- non-crystalline SiO₂ carrying 4.1 Si-CH₃ terminations per nm² of surface, surface Si atom (bonded to 2 O and C, and to N of the adsorbate; 1.5 Å below the adsorbate-free surface's top heavy atom) beside adsorbed atomic N, coverage 0.69 per nm²: r²SCAN on r²SCAN+rVV10 geometries (remark: one small patch, and a learned potential made the glass; at best metastable, as a reacted form is lower; a bond of the surface opens) net Bader charge of the silicon atom in the ground state 3.06 e, final-state partial charge on Si from Bader analysis, including the charge of the core hole 2.83 e
- a 3-atom Zn cluster on Ru(0001), with a full layer of H in fcc hollows, lowest flat-lying form: r²SCAN+rVV10 shortest Zn-Zn internuclear distance in the cluster 2.50 Å, minimum distance to surface H atoms 2.00 Å, net Bader charge of the cluster 1.04 e, ms of the cluster (Hirshfeld, net) 0.0 μB, adhesion energy from a single-point free-cluster reference at the supported geometry (positive if bound) 3.17 eV
- cubic RhAl in Pm-3m, in tension along [110], other stresses relaxed: r2SCAN (remark: past the first instability in r2SCAN) lateral strain in the [001] direction at 10% elongation -1.8 %, lateral strain in the [001] direction at 12.5% elongation -2.0 %, lateral strain in the [001] direction at 15% elongation -2.1 %, lateral strain in the [001] direction at 17.5% elongation -2.2 %, lateral strain in the [001] direction at 20% elongation -2.2 %, lateral strain in the [001] direction at 22.5% elongation -2.2 %
- hexagonal SiC in P6₃mc, interstitial N at the Si core of the basal 90° Shockley partial, 4H polytype, Burgers vector 1/3⟨1-100⟩, line along ⟨11-20⟩, glide plane (0001), core structure: glide set, with the double-period reconstruction, one defect per 12.3 Å of line: HSE06 on r²SCAN geometries (remark: the same calculation in r2SCAN missed its lab check in Si) binding energy to the dislocation (positive = attractive) for a mid-gap Fermi level, charge state +1 at the core and 0 in the bulk 3.31 eV, binding energy to the dislocation in charge state +1 (positive = attractive) 3.93 eV, binding energy to the dislocation in charge state -1 (positive = attractive) 2.96 eV
- AlN, vacancy–Zn defect pair (VN–ZnAl), charge -1, spin 1/2, about Cs symmetry, nucleus: N with 4 Al at 1.87 to 1.89 Å, 1.88 Å from the atom with the most spin: HSE06 isotropic part of the nitrogen-14 hyperfine tensor 21.9 MHz, ¹⁴N dipolar HFCC A_dip (A∥ = A_iso + 2A_dip) 2.22 MHz, quadrupolar coupling constant CQ for nitrogen-14 -0.19 MHz, η_EFG 0.48, local spin population from Voronoi analysis 0.049 electrons, s-orbital spin population in the atom's PAW sphere 0.007 electrons
- amorphous Ga-Zn oxide (Ga:Zn = 1:1), O atom (bonded to 1 Ga and 3 Zn; 2.61 Å from the defect) at an O vacancy with one H 2.5 Å away (charge -1; as H on metal; the missing O was bonded to 1 Ga and 2 Zn; the metals nearest to the vacant site are Ga at 1.6 Å, Zn at 1.7 Å, Zn at 2.2 Å, Ga at 2.9 Å and Ga at 3.3 Å): HSE06 on r²SCAN geometries (remark: such values missed their lab check; a learned potential made the glass; metals trap two of the electrons) ¹⁷O quadrupolar coupling constant C_Q 3.34 MHz
- gaseous HfCl3(hmds), name: (bis(trimethylsilyl)amido)trichlorohafnium: ωB97X-D3(BJ) widest angle at hafnium between Hf–Cl and Hf–N bonds 114 degrees
- aqueous HF₂⁻ attack on the Si-H bond of the H-rich nitride or polysilazane model cluster SiH(NH₂)₂-H, 3 further explicit waters, etchant at 1 mol/L, associative path: LC-ωPBE-D3(BJ)/SMD//B3LYP-D4 (remark: this method missed its lab check) complexation free energy at 25 °C (reactant complex minus separated reactants) 25.7 kJ/mol, relative Gibbs energy of TS1 (Si-F formation, 25 °C, separated reactants taken as zero) 30.9 kJ/mol, ΔG(INT1, adduct) at 25 °C relative to separated reactants -22.7 kJ/mol, ΔG(isolated reactants → TS2) at 25 °C (Si-O formation and 2 H transfers in TS2) 36.8 kJ/mol, Gibbs free energy of the second intermediate (adduct) relative to the separated reactants at 25 °C -44.2 kJ/mol, ΔG‡ for Si-H bond cleavage via TS3 measured from the separated reactants at 25 °C 46.1 kJ/mol